Calculated properties

optB88-vdW gives Hf5GaN4 [I4/m, No. 87] (at 6 GPa) a density of states within about 0.2 eV of the Fermi energy of 0.305 states/eV per atom.
HSE gives D022 VNi3 (+1.5% biaxial strain in the (001) plane) a minimum optical phonon frequency ω_min at the Γ point (imaginary modes negative) of 189.8 cm⁻¹.
GGA-PBEsol predicts that Ca4TeSeF4 [Cmmm] (remark: doubtful: it relaxed to a cell whose proportions differ from the given one's by over 8%) has a longitudinal acoustic velocity (polycrystalline average) of 4.978 km/s, a S-wave velocity of the polycrystalline material of 2.686 km/s and a Debye temperature (elastic) of 339.8 K.
HSE predicts that Y2TeH4 [R-3m, No. 166] (on the lattice of La2TeH4) has a theoretical band gap Eg of 2.0 eV.